DFT results

* CHC adsorbate layer on the mixed Ni–Si termination of NiSi(010) (axis convention b < a < c), lateral cell area: 1.16 nm²: rev-vdW-DF2 (remark: the surface itself rearranges; at best metastable in rev-vdW-DF2; may be far too high, as forms that rebuild the surface were set aside) Φ(θ = 12.1 nm⁻²) 3.25 eV, adsorbate Bader charge, averaged over the adlayer, at 12.1 adsorbates/nm² -1.08 e
* amorphous InGaZnO4 of low density (4.75 g/cm³), O atom (bonded to 2 Ga and 1 Zn at 1.83 to 1.99 Å) (the lower in coupling of 2 such), defect-free, quenched sample 1: LAK on r²SCAN geometries (remark: such values missed their lab check; a learned potential made the glass) NQCC C_Q for ¹⁷O 4.44 MHz
* Si(100)-(2×1), with one Cl on each dimer atom, reaction Cl* + SiH3Cl → H* + SiH2Cl2, 1.18 nm² cell, gas at 10 Pa: transition-state theory on rev-vdW-DF2//r²SCAN+rVV10 (remark: this method missed its lab check on sticking probabilities) log10 of the net rate per site in s⁻¹ at 150 °C, ignoring competing reactions -14.7, log10 of the net rate per site in s⁻¹ at 250 °C, ignoring competing reactions -11.8, log10 of the net rate per site in s⁻¹ at 350 °C, ignoring competing reactions -9.8, log10 of the net rate per site in s⁻¹ at 450 °C, ignoring competing reactions -8.3
* CoCl2(10-14) with one added CoCl2 unit, reaction Co(CH3)* + Cl* → CoCl(CH3)(g) at the added Co atom (originally bonded to 4 Cl), 1.49 nm² cell: RPBE//r²SCAN+rVV10 (remark: not checked against measurements; another spin state is close in energy; its electronic state is in doubt) desorption energy (E_des) of the etch product 0.51 eV
* beta-Si3N4 (0001) with 6.0 OH and 6.0 NH groups per nm², bis(tert-butylimido)bis(dimethylamido)molybdenum adsorbed, slab cell with a surface area of 1.50 nm²: r²SCAN+rVV10 (remark: not checked against measurements; the slab has a lower form) adsorption energy for molecular (undissociated) adsorption, negative if favorable -1.11 eV
* amorphous In-Ga-Zn oxide (In:Ga:Zn = 5:1:3), O atom (neighbours In at 2.10 Å (which has 5 O), In at 2.11 Å (6 O), In at 2.15 Å (6 O)), defect-free, quenched sample 1: HSE06 ΔSCF on r²SCAN geometries (remark: not checked against measurements; a learned potential made the glass) O 1s BE shift vs. mean O BE of the defect-free film -0.60 eV
* Al-Nb co-doped m-Hf0.5Zr0.5O2 (P21/c), 12.5 cat% Al and 12.5 cat% Nb, 0 GPa, Hf12Zr12Al4Nb4O64 quasirandom supercell, single configuration: DFT-PBEsol (remark: not checked against measurements) one third of the trace of the optical dielectric tensor 5.21
* N–Pd pair (neutral atoms, isolated), lowest-energy electronic solution found, classical scattering integral over the repulsive part of the pair potential, N impact on Pd at rest, energy as E_lab: scalar-relativistic r²SCAN (remark: not checked against measurements) nuclear stopping cross-section S_n(E) at E = 113 eV 57.2 eV Å², nuclear stopping cross-section S_n(E) at E = 339 eV 105 eV Å², nuclear stopping cross-section S_n(E) at E = 1132 eV 179 eV Å², nuclear stopping cross-section S_n(E) at E = 3395 eV 241 eV Å²
* a-SiCN:H with 39 at.% H (modeled as Si36N22C28H54), reaction Si-C + HBr → Si-Br + H-C of one molecule with one Si-C bond, at one 1.89 Å bond picked for a low transition state, with the attacked Si bonded to 1 H, 2 N and 1 C, and the leaving C to 1 H and 3 Si at angles of 99°, 112° and 124° to the bond: r²SCAN on r²SCAN+rVV10 geometries (remark: the same calculation in r2SCAN+rVV10 missed its lab check on reaction energies; the glass is a bond-switching model) E(product) − E(empty glass) − E(free molecule) -0.48 eV
* the gas-phase dissociative electron attachment e⁻ + PHMe → PH + CH3⁻: PBE0-D3(BJ)//ωB97X-D3(BJ) (remark: not checked against measurements) thermochemical threshold E_th(0 K) 2.94 eV
* SiCl4 adsorbed on a bare Si0.5Ge0.5(100) slab, p(2×2), dimers buckled, non-dissociative adsorption, θ = 0.82 nm⁻²: r²SCAN+rVV10 (remark: this method missed its lab check; one random arrangement of the alloy; at best metastable, as a reacted form is lower in r2SCAN+rVV10) ΔE_ads (negative means binding) -0.45 eV
* wurtzite AlN [P63mc], Re on Al's site, neutral, averaged over directions: PBEsol (partly with r²SCAN force constants) + T-matrix and Boltzmann transport (remark: the same calculation in r2SCAN missed its lab check) κ_lat(300 K) at a defect concentration of 1×10¹⁷ cm⁻³ 309 W m⁻¹ K⁻¹, lattice thermal conductivity (LTC) with 1 × 10^18 defects/cm^3 at T = 300 K 287 W m⁻¹ K⁻¹, lattice thermal conductivity at 300 K for a defect concentration of 1 × 10¹⁹ cm⁻³ 210 W m⁻¹ K⁻¹, lattice thermal conductivity κ_L (300 K, 1e20 defects/cm³) 90.8 W m⁻¹ K⁻¹, κ_ph (T = 300 K, n_def = 1 × 10²¹ cm⁻³) 23.7 W m⁻¹ K⁻¹
* anatase (TiO2), Al-on-Ti substitution, chemical potentials referenced to the elemental phases: DFT-HSE06 (remark: a hybrid suits this metal reservoir poorly; not checked against measurements) midgap formation energy 2.39 eV, favoured charge state with the Fermi energy at the middle of the band gap -1 e, formation energy at the VBM for charge state -1 4.23 eV
* H–Mg pair (neutral atoms, isolated), lowest-lying state found, measured from the free-atom dissociation limit: scalar-relativistic ωB97M-V (remark: not checked against measurements) interaction potential at an internuclear distance of 0.25 Å 199.7 eV, interaction potential at an internuclear distance of 0.3 Å 135.0 eV, interaction potential at an internuclear distance of 0.35 Å 96.05 eV, interaction potential at an internuclear distance of 0.4 Å 71.43 eV, interaction potential at an internuclear distance of 0.45 Å 55.15 eV, interaction potential at an internuclear distance of 0.5 Å 43.84 eV
* amorphous In-Zn-O with In:Zn = 1:2, O atom (neighbours Zn at 1.97 Å (which has 4 O), Zn at 2.02 Å (4 O), In at 2.17 Å (4 O), In at 2.34 Å (6 O); 2.89 Å from the defect) at an O vacancy (charge +1; the missing O was bonded to 2 In and 2 Zn; nearest metals In at 2.0 Å, Zn at 2.3 Å, Zn at 2.5 Å, In at 2.7 Å and Zn at 3.2 Å): HSE06 on r²SCAN geometries (remark: not checked against measurements; a learned potential made the glass; it may ionize in a larger cell; this form is never the stable one in HSE06) ¹⁷O isotropic hfcc -69.6 MHz, principal ¹⁷O hyperfine coupling constant of smallest magnitude -57.2 MHz, intermediate-magnitude principal component of the oxygen-17 hyperfine interaction -57.5 MHz, largest-magnitude ¹⁷O A-tensor principal component -94.1 MHz
* oxidation of the Ge-H bond in the SiGe cluster model GeH(SiH3)2-H by aqueous peracetic acid, 3 extra explicit waters, c(etchant) = 1 mol/L, oxidation in one step: ωB97M-V/SMD//B3LYP-D4 (remark: this method missed its lab check; probably too high, as this functional overestimates saddles with a long O-O bond) electronic energy of the transition state relative to the separated reactants (Ge-O forms, H-O forms, Ge-H breaks, O-O breaks and 2 H transfers) 87.3 kJ/mol
* an extra F atom in amorphous WSi2, in one cell, at the most stable site, with nearby atoms Si 1.68, Si 2.22, W 2.81 Å away: DFT-r2SCAN (remark: a learned potential made the glass) vibrational frequency ν_min of F (lowest of 3 modes, fixed host) 192 cm⁻¹, F local vibrational mode (LVM) frequency (middle of three, fixed host) 219 cm⁻¹, vibration frequency of the stiffest of the three fluorine modes in a static host 515 cm⁻¹
* TiTaN2 [I41/amd], Ru on Ti's site, an ordered alloy: PBEsol on r²SCAN geometries (remark: not checked against measurements) Ru impurity formation energy, referenced to bulk Ru and bulk Ti 5.18 eV
* (11-20)-plane 180° domain wall of wz-GaP, armchair polarity-inversion boundary at -3% biaxial strain across the c axis: r²SCAN+rVV10 (remark: this method missed its lab check) lattice expansion perpendicular to the wall plane 8 pm
* wurtzite AlN with Zn on 25% of the cation sites and Sn on 25% of the cation sites, stress-free, one quasi-random Al24Zn12Sn12N48 cell: r²SCAN+rVV10 ε_⊥^S (static, E ⊥ c) 10.22, ε_zz (static, z ∥ c) at constant strain 11.72
* dissociation of an isolated VO2 molecule into VO and O⁻ upon capture of a free electron: r²SCAN-D4//ωB97X-D3(BJ) (remark: not checked against measurements) thermochemical threshold E_th(0 K) 4.32 eV
* O-transfer step from adsorbed MoOBr to the Mo(111) surface, MoOBr* → MoBr* + O*: optB88-vdW//rev-vdW-DF2 (remark: the same calculation in rev-vdW-DF2 missed its lab check) E_a from the adsorbed reactant 0.75 eV
* 3C-SiC [F-43m, cubic], antisite Si on the C sublattice, lowest formation energy configuration for each q: DFT-HSE06 (remark: not checked against measurements) relaxation volume of the defect with charge 0 15.5 Å³, slope of the defect formation energy versus biaxial strain in the (001) plane (tensile positive) for charge state 0 -297 meV/%, strain derivative of the defect formation energy under uniaxial tension along [110], charge state 0 -157 meV/%
* Ti in place of one W atom 3.1 Å below the W(100) surface: RPBE on rescaled rev-vdW-DF2 geometries (remark: the same calculation in rev-vdW-DF2 missed its lab check on pure metals) substitution energy E_sub (Ti on the W site, elemental solid reference states) -0.70 eV, segregation energy relative to the equivalent site 4.6 Å below the surface (negative if this site is favored) -0.28 eV
* Ir [Fm-3m], P on Ir's site at the top of the slip by 1/6[11-2] on (111): DFT-r2SCAN (remark: not checked against measurements; a lower structure may be missing) ΔE_seg (site adjacent to the fault plane, nearest position, negative = segregation favored) -0.474 eV, Δγ per 1% of sites (dilute random solution estimate) -38.1 mJ/m²
* Cr–As pair (neutral atoms, isolated), lowest electronic state found, head-on collision, vs. center-of-mass energy: scalar-relativistic CCSD(T) (remark: not checked against measurements; less sure, as one determinant describes the pair poorly) turning-point distance for a collision energy of 10 eV 1.497 Å
* LaPdIn2 [Cmcm, orthorhombic], at the r2SCAN equilibrium geometry, lattice constants ordered a < c < b: DFT-r2SCAN mean Fermi velocity v_F 3.90 ×10⁵ m/s
* Si dangling bond bonded to two Si atoms and one Ge atom near the SiO2/strained Si0.5Ge0.5(001) interface, Si0.5Ge0.5 at the in-plane lattice constant of Si, depth in Si0.5Ge0.5 = 0.8 Å, relative to interface 2: TASK (remark: one site in one model; the same calculation in HSE06 failed its lab check on Si and SiC) effective correlation energy U_eff at charge state 0 0.98 eV
* fluorinated wurtzite ZnO(10-10), with 11.9 F per nm², ligand transfer F* + SiCl4 → Cl* + SiFCl3, which hands Cl to a top Zn atom (originally bonded to 4 F and 1 O; already with 1 Cl in place of as many F), 1.34 nm² cell: RPBE//r²SCAN+rVV10 (remark: r2SCAN+rVV10 missed its lab check on barriers; the surface is metastable, as it has a lower form) ΔE‡ relative to the adsorbed state 0.79 eV, ΔE_TS (relative to the separated reactants) 1.26 eV, activation energy of the reverse reaction, measured from the adsorbed products 1.61 eV, maximum energy climb along the path through desorption, from any state to a later one 1.26 eV
* the gas-phase dissociative ionization e⁻ + SnMe2(NH2) → SnMe(NH2) + CH3⁺ + 2 e⁻: r²SCAN-D4//ωB97X-D3(BJ) (remark: not checked against measurements) thermochemical threshold E_th(0 K) 11.33 eV
* transition state 2 of the Sn(OH)3-OSn(OH)3 + H2PO4⁻ reaction in aqueous solution (Sn–O scission, cluster model of SnO2), 3 further explicit waters, etchant at 1 mol/L, a path on which the metal first binds the new group; at this point: Sn-O breaks: B3LYP-D4/C-PCM Sn(central)–O(leaving) bond length 3.128 Å, magnitude of the imaginary frequency ν‡ 75 cm⁻¹
* gaseous BH3(SMe2), name: (dimethyl sulfide)trihydridoboron: CCSD(T)//ωB97X-D3(BJ) (remark: not checked against measurements) VIE 10.26 eV, first adiabatic ionization energy 9.20 eV